Simulation summary

PBE0@PBE run on Sn2SSe3 (Pm), two-dimensional crystal, 1L nanosheet finished: calculated smallest direct gap = 2.246 eV
DFT (PBE) run on TiNbC2 (titanium niobium carbide) (P4/mmm), (110) facet, 8.8 Å slab finished: density of states within about 0.2 eV of the Fermi level = 0.232 states/eV per atom